According to r2SCAN, Sc3TiTa (space group Pnma) has a spin polarization of the current (negative for minority spin) of 0.00 %, a smallest principal value of the plasma frequency tensor of 0.93 eV, a largest principal plasma frequency of 1.90 eV, a bulk resistivity times mean free path, ρ0λ of 44.2 10⁻¹⁶ Ω m², a ρ0λ along the optimal transport axis of 26.8 10⁻¹⁶ Ω m² and a ρλ figure of merit along the least favorable axis of 97.2 10⁻¹⁶ Ω m².
At the a thermal average over PBEsol's bands (fitted to HSE06's, with spin-orbit coupling) level, MgBe3Te4 (space group I-42m) (carriers: holes) shows a hole transport effective mass m*σ from HSE06 bands of 0.545 m_e.
At the r2SCAN level, MAX-phase Ta2GaC shows an rms electron velocity at the Fermi level of 5.92 10⁵ m/s, an a-axis plasma frequency of 5.76 eV, a plasma frequency ωp along b of 5.76 eV and an unscreened plasma frequency along c of 2.81 eV.
According to HSE06, Pb2PoTe (space group R-3m, No. 166) has a calculated min. direct gap of 0.89 eV.
According to r2SCAN, TbCuGeH2 (space group P63/mmc) has a volume per atom of 11.8 Å³/atom.
At the phonons alone in r2SCAN, at 300 K level, Mg3Zr4N7 (space group R3, No. 146) shows a r2SCAN electron mean free path at 300 K of 8.5 nm.
At the rev-vdW-DF2 level, HfOSe (space group P213, No. 198) shows a formation energy of -2.47 eV atom⁻¹.
According to the Boltzmann equation for a metal (r2SCAN, scaled by Ziman's formula, with PBEsol's spin-orbit correction), TaMoCN (space group Pmm2, No. 25) (spin-orbit: if heavy) has a phonon-limited resistivity at 77 K from the Ziman formula (r2SCAN, including any spin-orbit correction) of 1.67 uOhm cm.
According to r2SCAN's bands fitted to HSE06's (with spin-orbit coupling), ZnPdO2 (space group P42/mmc, No. 131) (temperature: 900, bands: hse06, carriers: electrons, doping: 19) has a HSE06+SOC band gap of the bands used of 2.02 eV.
At the r2SCAN+rVV10 level, Si3As4O12 (space group R3c) shows a formation energy of -2.02 eV atom⁻¹.
According to r2SCAN+rVV10, Ca2ZnSb2 (space group Pm, No. 6) has a volume per atom of 27.3 Å³/atom.
According to r2SCANh, Ba2TiTa2O6(BO3)2 (space group R-3, No. 148) has a static dielectric constant of 16.4.
According to r2SCAN, ordered Sc1.5In0.5N (space group P63/mmc, No. 194) has an rms electron velocity at the Fermi level of 5.34 10⁵ m/s, an a-axis plasma frequency of 4.98 eV, a plasma frequency ωp along b of 4.98 eV and an unscreened plasma frequency along c of 1.09 eV.
At the r2SCAN level, TlAuGeTe3 (space group I422, No. 97) shows a G of 8 GPa and an E of 21 GPa.
At the Boltzmann equation in r2SCAN level, BeGaBO4 (space group I212121, No. 24) shows a Wigner coherence term as a fraction of the total lattice thermal conductivity at 300 K (r2SCAN, Boltzmann transport) of 1.00 %, a ratio of κL in the most conductive direction to that in the least conductive at 300 K (Boltzmann transport, r²SCAN) of 1.17, a κ_lat along the lowest-conductivity axis (T = 300 K, BTE, r²SCAN) of 29.43 W/(m K), a mean phonon Γ/ω at 300 K (r2SCAN BTE) of 0.59 % and an average κL at 300 K (BTE, r2SCAN) of 31.93 W/(m K).
At the HSE06 level, V2O5 (space group Pnma) shows a calculated band gap of 3.56 eV. As measured, V2O5 (Pmmn) has a band gap of 2.4 eV.